Simulation summary

Calculations on a surface Al atom (bonded to 3 N; 2.0 Å below the adsorbate-free surface's top heavy atom) beside intact adsorbed HNMe2 on AlN(0001) with 3/4 ML of F (1 ML = one per top-layer Al atom) (coverage 1.00 per nm²) with r²SCAN on r²SCAN+rVV10 geometries (remark: the slab has an unscreened polarization field; a bond of the surface opens) yield a Bader effective charge of aluminum in the ground state of 2.37 e and a net Bader charge of the core-ionized aluminum atom, core-hole charge included of 2.56 e. Calculations on a surface Al atom (bonded to H and 6 Al; 0.3 Å above the adsorbate-free surface's top heavy atom) beside the adsorbed product of the step SiH3* → SiH2* + H* (earlier: SiH4 dissociates at its bond to H) on clean Al(111) (coverage 0.91 per nm²) with r²SCAN on r²SCAN+rVV10 geometries (remark: the product may have lower forms) yield a Bader effective charge of aluminum in the ground state of 0.92 e and a net Bader charge of the core-ionized aluminum atom, core-hole charge included of -0.47 e.